Calculated properties

According to DFT (r2SCAN), HfTiTa2B4 (Pmm2, No. 25) has a n(Hf 5d) per atom summed over filled states of 3.0, a hafnium 5d band centre (filled states only, Fermi level at zero) of -2.49 eV, a n(Ti 3d) per atom summed over filled states of 2.8, a titanium 3d band centre (filled states only, Fermi level at zero) of -1.68 eV, a n(Ta 5d) per atom summed over filled states of 3.9 and a tantalum 5d band centre (filled states only, Fermi level at zero) of -3.08 eV.
At the r²SCAN+U level, RaFeF6 (C2/m, No. 12) shows a n(Fe 3d) per atom summed over filled states of 5.4, an occupied Fe 3d band centre relative to the VBM of -5.94 eV, a n(F 2p) per atom summed over filled states of 5.6 and an occupied F 2p band centre relative to the VBM of -2.66 eV.
According to DFT (r2SCAN), Cu2PtSn (Pmmn) has a n(Sn 5p) per atom summed over filled states of 3.0 and a tin 5p band centre (filled states only, Fermi level at zero) of -4.47 eV.
According to r²SCAN+rVV10, K2PdICl3 (Amm2, No. 38) has a n(Cl 3p) per atom summed over filled states of 5.6 and an occupied Cl 3p band centre relative to the VBM of -3.04 eV.